[PBE] SnAs₂S₂Te₂ in I-4m2, no. 119, same cell size and shape as SnSb₂S₂Te₂: average nearest-neighbour interatomic distance = 2.783 angstrom, mean distance between the arsenic site and the 6 closest atoms = 2.929 angstrom
[LDA] PdFe in Pm-3m, no. 221, same cell size and shape as CoFe: average nearest-neighbour interatomic distance = 2.394 angstrom, mean distance between the palladium site and the 8 closest atoms = 2.394 angstrom
[PBEsol] ScNi₃ in Pm-3m, no. 221, same cell size and shape as ScPd₃: average nearest-neighbour interatomic distance = 2.789 angstrom, mean distance between the nickel site and the 12 closest atoms = 2.789 angstrom
[PBE+D3(BJ)] Ti₃Se₄Te₂ in P-3m1, no. 164, same cell size and shape as Hf₃Se₄Te₂: average nearest-neighbour interatomic distance = 2.667 angstrom, mean distance between the titanium site and the 6 closest atoms = 2.668 angstrom
[PBEsol] alpha-GeTe in R3m, -2.4% biaxial strain in the (10-10) plane, other dimensions held: average nearest-neighbour interatomic distance = 2.803 angstrom, min. Te–1NN distance = 2.803 angstrom, maximum first-shell bond length around tellurium = 3.054 angstrom
[PBEsol] Pd₃AuCu₄ in Pmm2, no. 25, [001] axis strained by -3%, remaining dimensions unchanged: average nearest-neighbour interatomic distance = 2.518 angstrom, min. Cu–1NN distance = 2.493 angstrom, maximum first-shell bond length around copper = 2.709 angstrom
[rVV10] AuSb₂GaTe₅ in P-3m1, no. 164, +3% [0001]/[1-100] shear strain: average nearest-neighbour interatomic distance = 2.995 angstrom, min. Te–1NN distance = 2.908 angstrom, maximum first-shell bond length around tellurium = 3.232 angstrom
[r²SCAN] Ni₃In₃Sn₂ in Pm, no. 6, same cell size and shape as Ni₃Ag₃Sn₂: average nearest-neighbour interatomic distance = 2.517 angstrom, first-shell ⟨d⟩ at the In site = 2.941 angstrom
[PBEsol] HfPtSSe₃, sheet, ε_biax = +2% in plane: average nearest-neighbour interatomic distance = 2.507 angstrom, thickness between the outermost atoms = 3.207 angstrom, min. S–1NN distance = 2.486 angstrom, maximum first-shell bond length around sulfur = 2.487 angstrom
[PBEsol] GeTiO₄ in P-6m2, no. 187, same cell size and shape as GeSiO₄ (remark: doubtful): average nearest-neighbour interatomic distance = 1.667 angstrom
[PBE] ScTaO₄ (scandium tantalate) in P-4m2, no. 115, same cell size and shape as AlTaO₄: average nearest-neighbour interatomic distance = 1.988 angstrom, mean distance between the scandium site and the 4 closest atoms = 2.025 angstrom
[PBEsol] GaTaCGe in P3m1, on the lattice of GaVCGe: average nearest-neighbour interatomic distance = 2.107 angstrom, first-shell ⟨d⟩ at the Ta site = 2.463 angstrom
[PBEsol] Nb₃S₄Se₂, sheet: average nearest-neighbour interatomic distance = 2.478 angstrom, thickness between the outermost atoms = 3.462 angstrom, cell length a = 3.343 angstrom, b = 17.33 angstrom, mean distance between the niobium site and the 6 closest atoms = 2.502 angstrom
[PBE] ZrAsBr, sheet, +1% biaxial strain in its plane: average nearest-neighbour interatomic distance = 2.716 angstrom, thickness between the outermost atoms = 3.223 angstrom, min. Zr–1NN distance = 2.618 angstrom, maximum first-shell bond length around zirconium = 2.911 angstrom
[rev-vdW-DF2] SnSiCrO6 in R3, on the lattice of SnSiMoO6: average nearest-neighbour interatomic distance = 1.864 angstrom, mean distance between the chromium site and the 6 closest atoms = 1.985 angstrom
[PBE] ordered Cd₀.₅Zn₀.₅Se₀.₅Te₀.₅ in P3m1, no. 156, [1-100] axis strained by -4.5%, remaining dimensions unchanged: average nearest-neighbour interatomic distance = 2.543 angstrom, min. Se–1NN distance = 2.459 angstrom, maximum first-shell bond length around selenium = 2.647 angstrom
[PBEsol] PbSiO4 in Cmmm: average nearest-neighbour interatomic distance = 1.857 angstrom, cell length a = 6.463 angstrom, b = 6.626 angstrom, length of lattice vector c = 3.032 angstrom, mean distance between the lead site and the 6 closest atoms = 2.143 angstrom
[r²SCAN] RuCoAl2 in P4/mmm, +4.5% shear strain between [110] and [001]: average nearest-neighbour interatomic distance = 2.452 angstrom, min. Co–1NN distance = 2.436 angstrom, maximum first-shell bond length around cobalt = 2.558 angstrom
[PBE] GeSi₁₃ in R3m, no. 160, (0001) in-plane biaxial strain of +2%, no out-of-plane cell relaxation: average nearest-neighbour interatomic distance = 2.386 angstrom, min. Si–1NN distance = 2.375 angstrom, maximum first-shell bond length around silicon = 2.440 angstrom
[PBE] Ag₃Au₃Sn₂ in R3m, no. 160, same cell size and shape as Ag₃Cu₃Sn₂: average nearest-neighbour interatomic distance = 2.792 angstrom, first-shell ⟨d⟩ at the Au site = 2.957 angstrom
[PBEsol] ordered Sc₀.₂₅In₀.₂₅Al₀.₅N in I-4, no. 82, (001) in-plane biaxial strain of -3%, no out-of-plane cell relaxation: average nearest-neighbour interatomic distance = 1.918 angstrom, min. In–1NN distance = 2.116 angstrom, maximum first-shell bond length around indium = 2.116 angstrom
[PBEsol] MgAl₂S₂Se₂ in I4₁md, no. 109, (001) in-plane biaxial strain of +3.6%, no out-of-plane cell relaxation: average nearest-neighbour interatomic distance = 2.508 angstrom, min. Mg–1NN distance = 2.506 angstrom, maximum first-shell bond length around magnesium = 2.599 angstrom
[r²SCAN] ThReB₄ in Cmmm, no. 65, (001) in-plane biaxial strain of +2%, no out-of-plane cell relaxation: average nearest-neighbour interatomic distance = 2.051 angstrom, min. Re–1NN distance = 2.340 angstrom, maximum first-shell bond length around rhenium = 2.773 angstrom
[PBEsol] ordered Cd₀.₅Zn₀.₅O in P3m1, no. 156, same cell size and shape as MgZnO₂: average nearest-neighbour interatomic distance = 1.925 angstrom, mean distance between the cadmium site and the 4 closest atoms = 2.064 angstrom